DFT-r2SCAN run on DyPt4In4 (P63/mmc, #194) finished: width of hyperbolic range = 0.00 eV, mean interband ε2 from 800 to 2500 nm = 28
DFT-r2SCAN run on D019 YMg3 (P63/mmc) finished: width of hyperbolic range = 0.00 eV, mean interband ε2 from 800 to 2500 nm = 40
DFT-r2SCAN run on NbVP (Pnma, #62) finished: width of hyperbolic range = 0.00 eV, mean interband ε2 from 800 to 2500 nm = 46
DFT-r2SCAN run on Rh2CoGa (P4/mmm, #123) finished: width of hyperbolic range = 0.00 eV, mean interband ε2 from 800 to 2500 nm = 31
DFT-r2SCAN run on SrPd2Ge (R-3m, #166) finished: width of hyperbolic range = 0.82 eV, mean interband ε2 from 800 to 2500 nm = 3.4
DFT-r2SCAN run on Sr3Pd2Al9 (Immm, #71) finished: width of hyperbolic range = 0.00 eV, mean interband ε2 from 800 to 2500 nm = 39
DFT-r2SCAN run on Ba2AgZn4Ga3 (P-4m2, #115) finished: width of hyperbolic range = 0.00 eV, mean interband ε2 from 800 to 2500 nm = 37
DFT-r2SCAN run on AgGa3 (Pmm2, #25) finished: width of hyperbolic range = 0.00 eV, mean interband ε2 from 800 to 2500 nm = 62
DFT-r2SCAN run on NiPd5As4 (C2/m, #12) finished: width of hyperbolic range = 0.00 eV, mean interband ε2 from 800 to 2500 nm = 50
DFT-r2SCAN run on Sc2Zn2Al (P4/mbm, #127) finished: width of hyperbolic range = 0.00 eV, mean interband ε2 from 800 to 2500 nm = 29
DFT-r2SCAN run on SrNiCuSi2 (I-4m2, #119) finished: width of hyperbolic range = 0.00 eV, mean interband ε2 from 800 to 2500 nm = 17
DFT-r2SCAN run on MgIrCu (Imma, #74) finished: width of hyperbolic range = 0.00 eV, mean interband ε2 from 800 to 2500 nm = 35
DFT-r2SCAN run on La2Y3S4 (C2/m, #12) finished: width of hyperbolic range = 0.00 eV, mean interband ε2 from 800 to 2500 nm = 28
DFT-r2SCAN run on Mg10Zn3In3 (P-62m, #189) finished: width of hyperbolic range = 0.00 eV, mean interband ε2 from 800 to 2500 nm = 84
DFT-r2SCAN run on Ca4Zn3Al (R-3m, #166) finished: width of hyperbolic range = 0.00 eV, mean interband ε2 from 800 to 2500 nm = 9.6
DFT-r2SCAN run on MgPd2Ga2 (P4/mbm) finished: width of hyperbolic range = 0.00 eV, mean interband ε2 from 800 to 2500 nm = 27